r²SCAN gives Ni2PdSb in Pmmn a magnitude of CQ(Pd) of 24.1 MHz, a highest ν_NQR(Pd) of 7.03 MHz, a principal EFG component Vzz at the Sb site of -2.08 ×10²¹ V/m², an EFG asymmetry parameter η at the Sb site of 0.73, a magnitude of CQ(Sb) of 27.3 MHz and a highest ν_NQR(Sb) of 7.54 MHz.

r²SCAN+rVV10 predicts that BeI4KNa in P21/m has a magnitude of CQ(Na) of 0.928 MHz, a highest ν_NQR(Na) of 0.493 MHz, a principal EFG component Vzz at the Be site of -0.036 ×10²¹ V/m², an EFG asymmetry parameter η at the Be site of 0.83, a magnitude of CQ(Be) of 0.046 MHz and a highest ν_NQR(Be) of 0.026 MHz.

r²SCAN+U gives SrCoF4 in I41/a a magnitude of CQ(Co) of 24.6 MHz, a highest ν_NQR(Co) of 5.26 MHz, a principal EFG component Vzz at the F site of 6.19 ×10²¹ V/m² and an EFG asymmetry parameter η at the F site of 0.09.

r²SCAN gives Rb2K2F5 in Cmce a magnitude of CQ(K) of 2.08 MHz and a highest ν_NQR(K) of 1.04 MHz.

r²SCAN gives Ba2CsO10Ta3 in P4/mmm a magnitude of CQ(Ba) of 16.3 MHz and a highest ν_NQR(Ba) of 8.15 MHz.

r²SCAN gives Ga4PdPt3Sr2 in P-4m2 a magnitude of CQ(Pd) of 168 MHz and a highest ν_NQR(Pd) of 50.5 MHz.

r²SCAN predicts that Ga2LaRu in Pnma has a magnitude of CQ(Ru) of 63.3 MHz, a highest ν_NQR(Ru) of 18.5 MHz, a principal EFG component Vzz at the Ga site of 9.65 ×10²¹ V/m², an EFG asymmetry parameter η at the Ga site of 0.42, a magnitude of CQ(Ga) of 39.9 MHz and a highest ν_NQR(Ga) of 20.5 MHz.

r²SCAN+U gives Ni2O4Zn in I41/amd a magnitude of CQ(Ni) of 18.6 MHz, a highest ν_NQR(Ni) of 9.45 MHz, a principal EFG component Vzz at the O site of -4.79 ×10²¹ V/m², an EFG asymmetry parameter η at the O site of 0.12, a magnitude of CQ(O) of 2.96 MHz and a highest ν_NQR(O) of 0.886 MHz.

r²SCAN+U predicts that MnMoO6Sr2 in I4/m has a magnitude of CQ(Mn) of 13.4 MHz, a highest ν_NQR(Mn) of 3.56 MHz, a principal EFG component Vzz at the Mo site of -0.92 ×10²¹ V/m², an EFG asymmetry parameter η at the Mo site of 0.49, a magnitude of CQ(Mo) of 0.487 MHz and a highest ν_NQR(Mo) of 0.140 MHz.

r²SCAN gives AuLa3Mg3Pd2 in P-62m a magnitude of CQ(Mg) of 2.92 MHz, a highest ν_NQR(Mg) of 0.836 MHz, a principal EFG component Vzz at the Pd site of 11.1 ×10²¹ V/m², an EFG asymmetry parameter η at the Pd site of 0.00, a magnitude of CQ(Pd) of 178 MHz and a highest ν_NQR(Pd) of 53.3 MHz.

r²SCAN gives La2MgPd4Sb3 in P-4m2 a magnitude of CQ(Mg) of 0.539 MHz and a highest ν_NQR(Mg) of 0.162 MHz.

r²SCAN predicts that NiSc8Zn2 in C2/m has a magnitude of CQ(Zn) of 13.0 MHz and a highest ν_NQR(Zn) of 3.80 MHz.